Relaxed structures from a DFT study of these cases:
- Ga in place of one Al atom in the top plane of the Al-terminated NiAl(100) surface
- Ga in place of one Al atom 2.9 Å below the Al-terminated NiAl(100) surface
- Ga in place of one Al atom 5.7 Å below the Al-terminated NiAl(100) surface

They can include metastable forms, forms that only their symmetry keeps from distorting, and reference structures, such as a clean host or a free molecule. Many lattices were held, and may come from another functional. Learned potentials proposed many of the starting structures, and made any amorphous part.

A slab (39 Al, 1 Ga and 32 Ni atoms), relaxed in rev-vdW-DF2 with the first 24 atoms held:
72
Lattice="8.1419 0 0 0 8.1419 0 0 0 25" pbc="T T F"
Al 2.035 0 5.5
Al 6.106 0 5.5
Al 0 2.035 5.5
Al 4.071 2.035 5.5
Al 2.035 4.071 5.5
Al 6.106 4.071 5.5
Al 0 6.106 5.5
Al 4.071 6.106 5.5
Ni 0 0 6.939
Ni 4.071 0 6.939
Ni 2.035 2.035 6.939
Ni 6.106 2.035 6.939
Ni 0 4.071 6.939
Ni 4.071 4.071 6.939
Ni 2.035 6.106 6.939
Ni 6.106 6.106 6.939
Al 2.035 0 8.379
Al 6.106 0 8.379
Al 0 2.035 8.379
Al 4.071 2.035 8.379
Al 2.035 4.071 8.379
Al 6.106 4.071 8.379
Al 0 6.106 8.379
Al 4.071 6.106 8.379
Ni 0 -0.001 9.837
Ni 4.071 0 9.833
Ni 2.035 2.035 9.833
Ni 6.107 2.036 9.833
Ni 0 4.072 9.837
Ni 4.071 4.071 9.833
Ni 2.034 6.106 9.837
Ni 6.107 6.107 9.837
Al 2.036 0.001 11.254
Al 6.106 0.001 11.254
Al 0 2.035 11.255
Al 4.071 2.036 11.252
Al 2.036 4.07 11.254
Al 6.106 4.07 11.254
Al -0.001 6.106 11.259
Al 4.07 6.107 11.255
Ni 0 0.002 12.675
Ni 4.071 0.003 12.674
Ni 2.038 2.035 12.674
Ni 6.105 2.036 12.674
Ni 0 4.068 12.675
Ni 4.071 4.069 12.674
Ni 2.037 6.106 12.675
Ni 6.104 6.107 12.675
Al 2.037 0.001 14.124
Al 6.105 0.002 14.124
Al 0 2.035 14.129
Al 4.071 2.036 14.131
Al 2.037 4.07 14.124
Al 6.105 4.07 14.124
Al 0 6.106 14.133
Al 4.071 6.107 14.128
Ni 0 0.001 15.597
Ni 4.071 0.002 15.624
Ni 2.036 2.035 15.625
Ni 6.107 2.037 15.626
Ni 0.001 4.067 15.594
Ni 4.072 4.073 15.626
Ni 2.038 6.106 15.595
Ni 6.104 6.108 15.595
Al 0.001 2.034 16.986
Al 4.071 2.037 16.981
Al 2.023 4.084 16.974
Al 6.12 4.085 16.975
Al 4.071 6.109 16.986
Al 2.023 8.129 16.975
Al 6.119 8.13 16.975
Ga 0 6.104 17.108

A slab (39 Al, 1 Ga and 32 Ni atoms), relaxed in rev-vdW-DF2 with the first 24 atoms held:
72
Lattice="8.1419 0 0 0 8.1419 0 0 0 25" pbc="T T F"
Al 2.035 0 5.5
Al 6.106 0 5.5
Al 0 2.035 5.5
Al 4.071 2.035 5.5
Al 2.035 4.071 5.5
Al 6.106 4.071 5.5
Al 0 6.106 5.5
Al 4.071 6.106 5.5
Ni 0 0 6.939
Ni 4.071 0 6.939
Ni 2.035 2.035 6.939
Ni 6.106 2.035 6.939
Ni 0 4.071 6.939
Ni 4.071 4.071 6.939
Ni 2.035 6.106 6.939
Ni 6.106 6.106 6.939
Al 2.035 0 8.379
Al 6.106 0 8.379
Al 0 2.035 8.379
Al 4.071 2.035 8.379
Al 2.035 4.071 8.379
Al 6.106 4.071 8.379
Al 0 6.106 8.379
Al 4.071 6.106 8.379
Ni 0 0 9.835
Ni 4.071 0 9.834
Ni 2.036 2.035 9.835
Ni 6.106 2.035 9.835
Ni 0 4.071 9.835
Ni 4.071 4.07 9.834
Ni 2.035 6.106 9.834
Ni 6.107 6.106 9.834
Al 0 2.035 11.252
Al 4.071 2.035 11.26
Al 2.036 4.071 11.258
Al 6.105 4.071 11.258
Al -0.001 6.106 11.26
Al 4.071 6.106 11.258
Al 2.036 8.141 11.258
Al 6.106 8.141 11.258
Ni 2.041 2.035 12.679
Ni 6.1 2.035 12.679
Ni -0.001 4.077 12.679
Ni 4.071 4.071 12.681
Ni 2.036 6.106 12.681
Ni 6.105 6.106 12.681
Ni 0 8.135 12.679
Ni 4.071 8.141 12.681
Ga 0 2.035 14.134
Al 4.071 2.034 14.136
Al 2.042 4.077 14.134
Al 6.098 4.077 14.134
Al -0.001 6.105 14.135
Al 4.07 6.105 14.136
Al 2.043 8.133 14.134
Al 6.099 8.134 14.134
Ni 2.041 2.033 15.632
Ni 6.104 2.034 15.634
Ni 4.069 4.069 15.636
Ni 8.14 4.074 15.634
Ni 2.033 6.104 15.636
Ni 6.104 6.105 15.635
Ni 0 8.137 15.631
Ni 4.071 8.139 15.636
Al 0.001 2.034 17.003
Al 4.071 2.033 16.992
Al 2.033 4.068 16.994
Al 6.106 4.069 16.994
Al 4.069 6.104 16.995
Al 8.139 6.106 16.993
Al 2.034 8.14 16.993
Al 6.108 8.141 16.993

A slab (39 Al, 1 Ga and 32 Ni atoms), relaxed in rev-vdW-DF2 with the first 24 atoms held:
72
Lattice="8.1419 0 0 0 8.1419 0 0 0 25" pbc="T T F"
Al 2.035 0 5.5
Al 6.106 0 5.5
Al 0 2.035 5.5
Al 4.071 2.035 5.5
Al 2.035 4.071 5.5
Al 6.106 4.071 5.5
Al 0 6.106 5.5
Al 4.071 6.106 5.5
Ni 0 0 6.939
Ni 4.071 0 6.939
Ni 2.035 2.035 6.939
Ni 6.106 2.035 6.939
Ni 0 4.071 6.939
Ni 4.071 4.071 6.939
Ni 2.035 6.106 6.939
Ni 6.106 6.106 6.939
Al 2.035 0 8.379
Al 6.106 0 8.379
Al 0 2.035 8.379
Al 4.071 2.035 8.379
Al 2.035 4.071 8.379
Al 6.106 4.071 8.379
Al 0 6.106 8.379
Al 4.071 6.106 8.379
Ni 0.005 0 9.835
Ni 4.066 0 9.835
Ni 2.035 2.035 9.834
Ni 6.106 2.04 9.835
Ni 0 4.071 9.834
Ni 4.071 4.071 9.834
Ni 2.035 6.107 9.834
Ni 6.106 6.102 9.835
Al 2.035 0 11.258
Ga 6.106 0 11.256
Al 0.007 2.042 11.257
Al 4.064 2.042 11.257
Al 2.035 4.07 11.257
Al 6.106 4.07 11.257
Al 0.007 6.099 11.257
Al 4.064 6.099 11.257
Ni 0.003 0 12.679
Ni 4.068 0 12.679
Ni 2.035 2.035 12.679
Ni 6.106 2.038 12.679
Ni 0 4.07 12.679
Ni 4.071 4.071 12.679
Ni 2.036 6.106 12.679
Ni 6.107 6.103 12.679
Al 2.035 0 14.125
Al 6.106 -0.001 14.136
Al 0 2.034 14.128
Al 4.071 2.036 14.128
Al 2.035 4.071 14.127
Al 6.106 4.07 14.125
Al 0 6.105 14.128
Al 4.071 6.106 14.128
Ni 4.071 0.001 15.619
Ni 2.035 2.035 15.619
Ni 6.106 2.034 15.62
Ni 0 4.069 15.618
Ni 4.072 4.072 15.619
Ni 2.036 6.107 15.618
Ni 6.107 6.106 15.62
Ni 8.14 8.14 15.621
Al 2.034 0 16.979
Al 0 2.034 16.98
Al 4.07 2.036 16.98
Al 2.036 4.071 16.979
Al 6.107 4.07 16.979
Al 0.001 6.104 16.98
Al 4.071 6.107 16.98
Al 6.105 8.141 16.985
